Computed values

Q: What does transition-state theory on HSE06-D3(BJ)//r2SCAN+rVV10 with a ωB97M-V cluster correction give for the reaction O-ZnCl* + H2O → O-Zn(OH)* + HCl (co-reactant's ligand exchange; following O-H* + ZnCl2 → O-ZnCl* + HCl; the grafted Zn is bonded to one O and one OH of the surface) on α-cristobalite SiO₂(101) at a hydroxyl coverage of 4.9 nm⁻² (one OH per silanol Si) (slab area 1.63 nm² per cell) (remark: r2SCAN+rVV10 missed its lab check on barriers; the products lie above the transition state)?
A: The base-10 log of the elementary-step rate constant, in s⁻¹, from the adsorbed initial state at 400 °C is 0.8.